Compound & System & Method & Calculated band gap [eV] \\
\hline
Mg4In3Ga2 & (110)-oriented film, about 8 Å thick (on the ordered crystal's own axes), with Al for the outermost In & HSE06 & 0.00 \\